First-principles data

We ran HSE06 on r²SCAN+rVV10 geometries on brookite TiO$_2$(001) (Pbca, free-standing slab, 4 cation layers) (indexed with a = 9.2 Å, b = 5.4 Å, c = 5.1 Å, no adsorbates) (remark: not checked against measurements; these methods wrongly put other TiO2 phases below rutile) and found that its energy relative to the bulk rutile (P42/mnm) phase is 371.3 meV per cation and its energy of the crystal that it was cut from relative to the bulk rutile (P42/mnm) phase is -41.7 meV per cation.